Calculated properties

Formula, Symmetry, System, Theory, Remark, Result, measured
hexagonal ZnTe (zinc telluride), #186, -, r2SCAN meta-GGA, -, computed min. direct gap 1.953 eV, "ZnTe (sphalerite, F-43m): band gap = 2.25 eV (at Γ)"
trigonal LaLuO3 (lanthanum lutetium oxide), #156, -, DFT (PBE), -, cell volume per atom 15 Å³ per atom, -
monoclinic TiSiO4 (titanium orthosilicate), #3, -1.5% (001) biaxial strain, DFT (PBEsol), -, computed band-gap energy 4.0 eV, -
ZrCl (zirconium monochloride), -, nanosheet, DFT (PBEsol), without LO-TO splitting, highest phonon wavenumber at q = 0 (without LO–TO splitting) 305 1/cm, -
rock salt bismuth monoselenide, -, -, PET-OMAD-S (machine-learned potential), doubtful: it includes the strain energy of another functional's geometry, formation enthalpy -0.2 eV atom⁻¹, "BiSe (P-3m1): formation enthalpy = -44 kJ/mol (298.15 K, solution calorimetry)"
orthorhombic ZrNbSi4, #38, -, DFT (PBEsol), -, density of electronic states g(E) within roughly 0.2 eV on either side of the Fermi level 0.448 states/eV per atom, -
In2GaAlP4, P-4m2, "+1% biaxial strain in the (001) plane, other dimensions held", DFT-LDA, -, computed band-gap energy 1.0 eV, "unstrained Al0.25Ga0.25In0.5P (alloy, F-43m): band gap = 2.25 eV (disordered alloy, at direct-indirect crossover composition)"
hexagonal ordered W0.5Mo0.5N, #194, -, DFT-LDA, -, density of electronic states g(E) within roughly 0.2 eV on either side of the Fermi level 0.339 states/eV per atom, -
trigonal ordered MoS1.5Se0.5, #156, -, GFN1-xTB (tight binding), doubtful: it relaxed to a cell whose proportions differ from the given one's by over 8%, cell volume per atom 18 Å³ per atom, -
rhombohedral SrAg4SbBi, #160, -, SevenNet-0 (machine-learned potential), -, formation enthalpy -0.3 eV atom⁻¹, -
cubic Al4PN3, #215, in the unit cell of Ga4PN3, PET-MAD-S 1.6 (machine-learned potential), without LO-TO splitting, highest phonon wavenumber at q = 0 (without LO–TO splitting) 572 1/cm, -
rhombohedral ordered AlSe0.5S0.5, #160, -, HSE06 hybrid DFT, -, computed min. direct gap 3.271 eV, -
orthorhombic ordered Ta1.5Nb1.5Si2, #38, +0.8% (001) biaxial strain, PET-OMat-S (machine-learned potential), -, cell volume per atom 16 Å³ per atom, -
CrTaSe4, -, "nanosheet, uniaxially strained by +0.8% along a shortest lattice vector", optB88-vdW, -, magnetization M 0.4 Bohr magnetons per atom, -
hexagonal MoSSe, #186, +0.8% [1-100] uniaxial strain, TASK, doubtful, electron effective mass 0.59 m_0, -
trigonal ordered Sn0.375Si0.125Ge0.5, #156, -, DFT (PBE), -, formation enthalpy 0.1 eV atom⁻¹, -